DFT results

## rhombohedral MgLiSeCl (R3m, rhombohedral)
GGA-PBEsol results
calculated smallest direct gap: 2.960 eV

## YAgPb2S4 (P2/m)
DFT-LDA results
elastic Debye temperature: 246.3 K